First-principles data

InGaAsSb (P3m1), -1.6% biaxial strain in the (10-10) plane / SevenNet-l3i5 (machine-learned potential) / atomic volume 29.7 A^3/atom
AgBSn (P63/mmc) / PET-OMAD-S (machine-learned potential) / atomic volume 17.5 A^3/atom
TaHf4C2N3 (R-3m), +2.4% biaxial strain in the (0001) plane / PET-OMAD-S (machine-learned potential) / atomic volume 11.8 A^3/atom
CdZnSe2 (P3m1) / PET-OMAD-S (machine-learned potential) / atomic volume 25.2 A^3/atom